Calculated properties

Cu2ZnSiTe2Se2 (C2) / r²SCAN / vibrational Helmholtz free energy at 50 K: 28 meV/atom / vibrational Helmholtz free energy at 100 K: 23 meV/atom / vibrational Helmholtz free energy at 200 K: 1 meV/atom / vibrational Helmholtz free energy at 298 K: -32 meV/atom / vibrational Helmholtz free energy at 600 K: -176 meV/atom / vibrational Helmholtz free energy at 1000 K: -427 meV/atom